DFT results

diamond cubic silicon, As–Se complex (As<sub>Si</sub>–Se<sub>Si</sub>), charge 0, spin 1/2, about C3v symmetry, nucleus: Se with 3 Si at 2.41 Å, part of the defect, 2.41 Å from the atom with the most spin by HSE06 (remark: probably depends on the cell's size; the isotropic part lacks core polarization; in a test radical the isotropic part was over 25% off the all-electron value) -> isotropic ⁷⁷Se hyperfine coupling constant 985 MHz, axial part b of the ⁷⁷Se hyperfine interaction (A∥ = a<sub>iso</sub> + 2b) 14.1 MHz